Calculated properties

formula; space group; system; method; theoretical band gap [eV]
NiAs-type TiSe; P63/mmc; (11-20) surface, 8.4 Å film; DFT (r2SCAN); 0.0